First-principles data

[HSE06] InGa6AlN8 [F-43m], neutral Cu interstitial, 32-atom cell (remark: doubtful): net spin moment of the cell = 0.250 μB, largest spin moment on one atom = 0.012 μB
[HSE06] Fe1 Pt14 Ta1 [P4/mmm], neutral antisite iron on the platinum sublattice (Fe_Pt) (site 3 of 5), calculated in a cell of 32 atoms: net spin moment of the cell = 19.08 μB, largest spin moment on one atom = 3.841 μB
[PBEsol] thiogallate-type cadmium thioaluminate, germanium-on-aluminum substitution (Ge_Al) (site 2 of 2), 1/10 substitution: net spin moment of the cell = 0.979 μB, largest spin moment on one atom = 0.181 μB
[TM] Ga4 S1 Se3 [C2/m], phosphorus-on-sulfur substitution (P_S), 1/4 substitution (remark: doubtful: the moment doesn't fit the electron count, so bands are partly filled on this k-mesh): net spin moment of the cell = 0.562 μB, largest spin moment on one atom = 0.094 μB
[rVV10] hexagonal YGaO3 [P63cm], lead-on-gallium substitution (Pb_Ga), 1/6 substitution (remark: doubtful: the moment doesn't fit the electron count, so bands are partly filled on this k-mesh): net spin moment of the cell = 0.877 μB, largest spin moment on one atom = 0.188 μB
[PBEsol] zircon (ZrSiO4), tantalum-on-zirconium substitution (Ta_Zr), 1/8 substitution: net spin moment of the cell = 1 μB, largest spin moment on one atom = 0.496 μB
[LDA] Ba1 Bi1 O6 Rh1 [P312], neutral oxygen vacancy (V_O), calculated in a cell of 27 atoms: net spin moment of the cell = 3.999 μB, largest spin moment on one atom = 0.764 μB
[r2SCAN] InGa2AlAs4 [Pm], neutral As vacancy (next to 2 Al, 1 Ga and 1 In), 32-atom cell (remark: doubtful: the moment doesn't fit the electron count, so bands are partly filled on this k-mesh): net spin moment of the cell = 0.832 μB, largest spin moment on one atom = 0.067 μB
[rev-vdW-DF2] ScTaO4 [Pmn21], P substituting for O (site 2 of 4), 1 in 16: net spin moment of the cell = 1 μB, largest spin moment on one atom = 0.336 μB
[HLE17] Pd7 Ru1 [Fm-3m], manganese-on-ruthenium substitution (Mn_Ru), 1/4 substitution (remark: doubtful): net spin moment of the cell = 10.48 μB
[r²SCAN+D3(BJ)] Ag1 Cr1 F1 O3 [C2/m], phosphorus-on-oxygen substitution (P_O) (1-fold site), 1/12 substitution (remark: doubtful): net spin moment of the cell = 1 μB, largest spin moment on one atom = 0.503 μB
[r2SCAN] Zn-kapellasite (H6Cu3ZnO6Cl2), neutral antisite zinc on the copper sublattice (Zn_Cu), calculated in a cell of 36 atoms: net spin moment of the cell = 5 μB, largest spin moment on one atom = 0.705 μB
[r2SCAN] As5 Ga4 In4 P3 [P3m1], sulfur-on-phosphorus substitution (S_P) (next to 3 Ga and 1 In), 1/9 substitution (remark: doubtful): net spin moment of the cell = 0.250 μB, largest spin moment on one atom = 0.018 μB
[r2SCAN] Sc2MnTeO8 [Cmmm], V substituting for Te, 1 in 4 (remark: doubtful): net spin moment of the cell = 11.07 μB
[LDA] Cd2 Se3 Zn1 [P31m], arsenic-on-selenium substitution (As_Se) (next to 3 Cd and 1 Zn), 1/18 substitution (remark: doubtful): net spin moment of the cell = 0.488 μB, largest spin moment on one atom = 0.216 μB
[PBEsol] Bi2MoO6 [P42/mnm], Ti substituting for Bi, 1 in 8 (remark: doubtful: the moment doesn't fit the electron count, so bands are partly filled on this k-mesh): net spin moment of the cell = 0.786 μB, largest spin moment on one atom = 0.186 μB